Calculated properties

* Ga4N3P in Imm2: PBE+D3(BJ) V/N 13.6 Å³ per atom